Simulation summary

[LDA+U] CuSbF₆ (P3̄1c) (remark: doubtful: the gap is so narrow that the bands may be crossed or inverted): calculated smallest direct gap = 0.075 eV
[HSE] CsRbPtH4 (I-4m2): calculated smallest direct gap = 3.687 eV